{"compound": "magnesium rhodium aluminum silicide (Mg2Rh4AlSi)", "space_group": "No. 123", "method": "MS-B86bl", "remark": "doubtful: it includes the strain energy of another functional's geometry", "mixing energy relative to MgRh2Si and MgRh2Al in the Fm-3m structure [meV/atom]": -37.60}